Computed values

Compound	Space group	System	Method	Remark	Result
Cl-covered Si(001)-2×1	-	reaction GeH4(g) + Cl* → GeH3* + HCl(g) (exchange with a surface group; the two bonds swap partners) at a surface Si atom, 2.36 nm² cell	ωB97M-V//r2SCAN+rVV10 with a CCSD(T) cluster correction	not checked against measurements	activation barrier from the adsorbed state 1.99 eV; transition-state energy relative to the separated reactants 1.83 eV; Eb,rev referenced to the adsorbed products 1.33 eV
one Bi atom on substrate-free graphene with a V6 hole (one C6 ring removed) and one H attached to each of its 6 rim atoms	-	transition-state structure for through-plane migration across the sheet	r2SCAN+rVV10	-	distance of the atom from the monolayer mid-plane 0.25 Å; Bader partial charge of bismuth 0.70 e; atomic moment of bismuth by Hirshfeld analysis 0.72 μ_B; total magnetization 1 μ_B; minimum Bi–C distance 2.25 Å; deformation energy of the sheet 4.44 eV
HgCd2	I4/mmm	r2SCAN structure	LAK + Boltzmann transport with a constant mean free path	not checked against measurements	transverse Lorentz-force magnetoresistance Δρ/ρ (mean over three axes, B × MFP = 100 T nm) 2.3 %; transverse Lorentz-force magnetoresistance Δρ/ρ (mean over three axes, B × MFP = 1000 T nm) 46 %; relative resistivity change from orbital motion in a longitudinal magnetic field, averaged over three axes at Bℓ = 100 T nm 1.6 %; relative resistivity change from orbital motion in a longitudinal magnetic field, averaged over three axes at Bℓ = 1000 T nm 24 %
a free-standing (0001) film of 7 cation layers cut from α (corundum, R-3c) Al2O3	-	indexed on a 4.8 × 4.8 × 13.0 Å cell, 2×2 cell, bare	r2SCAN+rVV10	not checked against measurements	effective co-ordination number of cation layer 1, counting inwards from each face and averaging the two 4.3; effective co-ordination number of cation layer 2, counting inwards from each face and averaging the two 5.9; effective co-ordination number of cation layer 3, counting inwards from each face and averaging the two 5.8; effective co-ordination number of cation layer 4, counting inwards from each face and averaging the two 5.8
low-density amorphous structure of InGaZnO4 at 5.53 grams per cubic centimetre	-	Zn atom (bonded to 5 O; to 6 O without the defect; 2.47 Å from the defect) at an O vacancy (charge +2; the missing O was bonded to 1 In, 1 Ga and 2 Zn; nearest metals Ga at 2.4 Å, In at 2.5 Å, Zn at 2.5 Å, Zn at 2.8 Å and Ga at 3.2 Å)	LAK on r2SCAN geometries	such values missed their lab check; a learned potential made the glass	C_Q(⁶⁷Zn) -37.0 MHz
α-cristobalite SiO2(101) with 4.9 single silanols per nm²	-	reaction O-Si(nPr)(OMe)2* + H2O → O-Si(OH)(OMe)2* + C3H8 (co-reactant's ligand exchange; following O-H* + Si(nPr)(OMe)3 → O-Si(nPr)(OMe)2* + MeOH; the grafted Si is bonded to one O of the surface), 1.63 nm² cell	transition-state theory on ωB97M-V//r2SCAN+rVV10	r2SCAN+rVV10 missed its lab check on barriers; a higher saddle may lie on the way	lg(k/s⁻¹), adsorbed state → TS, at 300 °C -8.3; lg(k/s⁻¹), adsorbed state → TS, at 400 °C -5.2
the gas-phase protolysis Rh(CH2CHCH2)(CO)2 + HCl → RhCl(CO)2 + CH3CHCH2	-	-	PBE0-D3(BJ)//ωB97X-D3(BJ)	the same calculation in ωB97M-V missed its lab check on activation energies; a lower saddle may exist	activation enthalpy ΔH‡ at 298 K for the singlet pathway from isolated reactants 55.9 kJ mol⁻¹
gaseous Ru(allyl)Br(CO)2⁺	-	doublet, cation of: (allyl)bromodicarbonylruthenium	ωB97X-D3(BJ)	-	Hirshfeld charge q(Ru) 0.46 e; Hirshfeld charge of the allyl group 0.27 e; Hirshfeld charge q(Br) -0.02 e; minimum Hirshfeld charge on a single CO ligand 0.11 e; max. signed Hirshfeld charge on one CO ligand 0.17 e; Hirshfeld spin population ρ_spin(Ru) 0.48
beta-silicon nitride	-	carbon substituting for silicon complexed with aluminum substituting for silicon, charge 0, C1 symmetry, local vibrational mode: the 2nd highest of 3	RPBE at r2SCAN's lattice	-	harmonic frequency ω 1226 cm⁻¹
oxidation of the Ge–H bond in the SiGe cluster model Ge(SiH3)(OH)2–H by HO2⁻ in water	-	3 extra explicit waters, c(etchant) = 1 mol/L, oxidation in one step	r2SCAN-D4/SMD//B3LYP-D4	this method missed its lab check; the change with temperature is unreliable; ωB97M-V's barriers for Ge and SiGe are far above those from measured etch rates	log10 of the Eyring rate constant per bond (s⁻¹) at 80 °C and 1 M etchant 3.7
4H-silicon carbide	-	sulfur substituting for carbon, hexagonal C site, spin moment 1 μB in charge state +1 and 0 μB in charge state 0	HSE06 + one-dimensional multiphonon theory	from an extrapolated curve; near or past the s-wave limit, so it only shows fast capture; such values missed their lab check badly, and real capture can be far faster	direct multiphonon electron capture cross-section at room temperature, charge state +1 3.9e-13 cm²; direct multiphonon electron capture cross-section at 150 K, charge state +1 7.7e-13 cm²; direct multiphonon electron capture cross-section at 450 K, charge state +1 2.5e-13 cm²; direct multiphonon electron capture coefficient at room temperature for the defect in charge state +1 7.6e-06 cm³/s; Eσ for electron capture near 300 K, initial charge state q = +1 -0.03 eV
lone molybdenum adatom on a pseudomorphic Pt monolayer film on W(110)	-	-	transition-state theory on RPBE with r2SCAN+rVV10's prefactor	not checked against measurements; functionals disagree on its spin; the added element's arrangement is assumed	hopping rate per path in the easiest direction at 25 °C 160 s⁻¹; hopping rate per path in the easiest direction at 100 °C 21000 s⁻¹; hopping rate per path in the easiest direction at 250 °C 5.3e+06 s⁻¹; hopping rate per path in the easiest direction at 400 °C 1.1e+08 s⁻¹
reaction Mo(acac)* + O* → Mo* + CH3C(O)2CHC(CH3)O* on Mo(321)	-	acac: acetylacetonate	harmonic transition-state theory on optB88-vdW//rev-vdW-DF2	the same calculation in rev-vdW-DF2 missed its lab check on barriers; the barrier may be too low, as DFT didn't follow the whole path	log10 of the forward rate constant in s⁻¹ at 200 °C, per site at unit coverages -15.8; log10 of the forward rate constant in s⁻¹ at 300 °C, per site at unit coverages -10.7; log10 of the forward rate constant in s⁻¹ at 400 °C, per site at unit coverages -7.2; log10 kb (s⁻¹ per site, unit coverages) at 300 °C 0.3
OSG (SiCOH) with one methyl group per three Si atoms (modeled as Si30C10O55H30)	-	reaction Si-CH3 + H2O → Si-OH + CH4 of one molecule with one Si-CH3 bond, one site picked for a low-lying TS, d(Si–C) = 1.83 Å, attacked Si bound to 3 O + 1 C, leaving C to 3 H + 1 Si, ∠Si–C–X = 110°, 111°, 112°	rev-vdW-DF2 on r2SCAN+rVV10 geometries	barely checked against measurements; the glass is a bond-switching model; probably about 0.2 eV too low, to judge by coupled cluster on molecules	E(TS) − E(free molecule) − E(empty glass) 1.43 eV; barrier height from the molecule's lowest-energy configuration adjacent to the bond 1.32 eV
NbCl5 adsorbed on bare Co(0001)	-	coverage 1.19 per nm², intact	r2SCAN+rVV10	-	d_min(Nb_ads-Co_surf) 2.47 Å; d_min(Cl_ads-Co_surf) 2.33 Å; largest change in Nb–Cl bond distance upon adsorption 0.367 Å
nitrogen substituted on the oxygen site at the 180° domain wall on (100) in ferroelectric Pca2_1 Hf0.5Zr0.5O2	-	DW with no tetragonal-mode reversal or polar-layer shift, alternating (001) cation planes, charge state -1, 3-coordinate O site at (0.25, 0.75, 0.25) of the nonpolar parent, 51 Å² of DW per defect, DW migration with O kept inside its cation tetrahedron	r2SCAN on r2SCAN+rVV10 geometries	not checked against measurements; depends on the cell's width	domain-wall motion barrier without the defect, for the same wall area 0.292 eV